compound & space group & system & functional & result \\
\hline
Cd$_2$HgSSe$_4$Zn$_2$ & No. 8 & - & DFT-PBE & effective mass of electrons 0.05 mₑ \\
cubic Laves phase HfZn$_2$ & - & neutral Zn vacancy (VZn), Zn-rich case, periodic cell with 24 atoms & PET-OMAD-S (machine-learned potential) & formation energy E$_f$ 1.90 eV \\